First-principles data

Task: estimate the r2SCAN+rVV10 result for the band of the O-H stretch of hydrogen-bonded OH bonded to Si (one mode per cell) at the reacting site after the step O-Hf(C5H5)(NMe2)(OH)* + H2O → O-Hf(C5H5)(OH)2* + HNMe2 (earlier: HfCp(NMe2)3 binds at O-H and loses NMe2 as HNMe2, then H2O replaces the grafted group's NMe2 with OH, releasing HNMe2) on α-cristobalite SiO2(101) with a single-silanol density of 4.9 nm⁻² (1.6 nm² supercell) (remark: the product may have lower forms).
Answer: average bond length for the stretching mode 0.983 Å, k∥ (Cartesian, interatomic, along the bond) 40.0 eV/Å² and hydrogen-to-oxygen distance in the hydrogen bond 1.83 Å

Q: What does HSE06 ΔSCF on r2SCAN+rVV10 geometries give for a surface O atom (bonded to 3 Hf, and to Hf of the adsorbate; 1.3 Å below the adsorbate-free surface's top heavy atom) beside the adsorbed product of the step O-Hf(OtBu)3* + H2O → O-Hf(OH)(OtBu)2* + tBuOH (earlier: Hf(OtBu)4 binds at O-H and loses OtBu as tBuOH) on (-111)-oriented monoclinic HfO2 after surface hydroxylation (2.3 × 10¹⁴ terminal and 2.3 × 10¹⁴ bridging OH groups/cm²) (coverage 0.76 × 10¹⁴ cm⁻²) (remark: its lab check passed, but had no case like this; the product may have lower forms)?
A: The O 1s binding energy (referenced to the vacuum level of the adsorbate-free surface, calibrated to one measured line) is 535.36 eV and the O 1s BE shift from the substrate signal is 0.16 eV.